DFT results

compound, space group, theory, theoretical band gap [eV]
tetragonal Ta2Co3Al, P4/mmm, vdW-DF-C09, 0.00